{"formula": "Sr2CuSIF2", "sg": "P4/nmm", "xc": "DFT-r2SCAN", "shear modulus G [GPa]": 17, "Young's modulus [GPa]": 42}
{"formula": "NaLaSi4", "sg": "P-3m1", "xc": "DFT-r2SCAN", "shear modulus G [GPa]": 32, "Young's modulus [GPa]": 80}
{"formula": "InGa2AlAs4", "sg": "Pmn21, no. 31", "xc": "r²SCAN+rVV10", "shear modulus G [GPa]": 40, "Young's modulus [GPa]": 102}
{"formula": "NiAuBi3", "sg": "P21/m, no. 11", "xc": "r²SCAN+rVV10", "shear modulus G [GPa]": 18, "Young's modulus [GPa]": 50}
{"formula": "Rb6Ta5V5O28", "sg": "Pm, no. 6", "xc": "DFT-r2SCAN", "shear modulus G [GPa]": 57, "Young's modulus [GPa]": 144}
{"formula": "PbZnO2", "sg": "P63mc, no. 186", "xc": "DFT-r2SCAN", "shear modulus G [GPa]": 19, "Young's modulus [GPa]": 48}
{"formula": "NaMg23ON7F24", "sg": "P4mm, no. 99", "xc": "r²SCAN+rVV10", "shear modulus G [GPa]": 90, "Young's modulus [GPa]": 215}
{"formula": "Ba2Zn(BO3)2", "sg": "C2/m, no. 12", "xc": "DFT-r2SCAN", "shear modulus G [GPa]": 31.7, "Young's modulus [GPa]": 84.6}